First-principles data

Within DFT (r2SCAN), β-Ga2O3 (C2/m) with Cl on 2.78% of the O sites (1.6×10²¹ cm⁻³) (periodic array of neutral dopants, site beside 3 Ga (1 of them tetrahedral), at the undoped r2SCAN lattice, site symmetry m, no spin-orbit coupling) (remark: the same calculation in HSE06 missed its lab check) is found to have a calculated host band gap change from the same number of free electrons alone (jellium countercharge, no dopant atoms) of -0.020 eV, an absorption-edge blueshift for the pristine host with as many added electrons and a uniform compensating background of 1.356 eV, a conductivity effective mass of the undoped host with an equal electron concentration in jellium of 0.483 mₑ and a bare free-carrier plasmon energy of the impurity-free host with the same number of added electrons in jellium of 2.13 eV. An O atom (bonded to 2 In and 1 Ga; 1.93 Å from the defect) at an O vacancy (charge 0; the missing O was bonded to 2 In and 1 Ga; nearest metals Ga at 1.2 Å, In at 1.8 Å, In at 2.6 Å, Ga at 3.3 Å and Zn at 3.6 Å) in low-density amorphous InGaZnO₄ (5.53 g/cm³) was studied in DFT (r2SCAN) (remark: such values missed their lab check; a learned potential made the glass), where its ¹⁷O quadrupole coupling constant (C_Q) equals 5.64 MHz and its EFG asymmetry parameter η equals 0.51.